Calculated properties

Task: estimate the r2SCAN+rVV10 result for the (100) surface of RhAsTe in P213.
Answer: ionization potential 4.97 eV